First-principles data

| formula | space group | theory | result |
|---|---|---|---|
| ordered MoS$_{1.5}$Se$_{0.5}$ | #187 | PBE+D3(BJ) | a-axis length 3.180 Å; length of lattice vector c 24.49 Å; mass per unit volume 5.684 g/cm^3; mean nearest-neighbor separation 2.422 Å |
| ordered Ta$_{0.5}$Nb$_{0.5}$N | #59 | r2SCAN | a-axis length 3.081 Å; b 4.343 Å; length of lattice vector c 6.409 Å; mass per unit volume 11.69 g/cm^3; mean nearest-neighbor separation 2.189 Å |